Simulation summary

Calculations on Ga on Si's site in FeSi-type RuSi [P213] (in the growth that favours it most) with r2SCAN with HSE06 band edges yield a defect formation energy with E_F halfway between the VBM and CBM of 0.34 eV.
Calculations on V_In migration in In₇GaO₁₂ [C2/c, no. 15] (ion charge: 3, path: the easiest) with HSE06 on a learned potential's paths yield an activation energy for migration solely on the moving element's own sublattice of 2.14 eV.